Calculated properties

Within r2SCAN+rVV10, FeNdTe₃ in C2/m, #12 is found to have a volume of 28.7 Å³/atom.